First-principles data

BiZrSc, slab cut parallel to the (001) plane, ~8 Å thick, indexed on the ordered crystal's axes, outermost Sc replaced by Li by mTASK → work function 3.37 eV
ordered Hf0.5Zr0.5N (space group P-6m2), (11-20) surface, film 6.3 angstroms in thickness by r2SCAN → work function 3.92 eV
In2AuPd8 (space group C2/m), (001) surface, film 12.1 angstroms in thickness by SG4 → work function 4.33 eV
PdCo (space group R-3m), (0001) surface, film 8.4 angstroms in thickness by LDA → work function 5.29 eV